Computed values

compound & symmetry & theory & result \\
\hline
Cs3Bi2Br9 & P-3m1 & r2SCAN+rVV10 & centroid of the occupied Br 4p PDOS (E_VBM = 0) -1.59 eV \\
Rb3BiBr6 & Pnma & r2SCAN+rVV10 & centroid of the occupied Br 4p PDOS (E_VBM = 0) -1.33 eV \\
Ba6Sn7S20 & C2/c & r2SCAN+rVV10 & centroid of the occupied S 3p PDOS (E_VBM = 0) -1.73 eV \\
CsSnSbS₃ & #11 & r2SCAN+rVV10 & centroid of the occupied Sb 5s PDOS (E_VBM = 0) -8.39 eV; Sb 5p electron count per atom (filled states) 2.5; S 3p electron count per atom (filled states) 4.7; centroid of the occupied S 3p PDOS (E_VBM = 0) -2.31 eV \\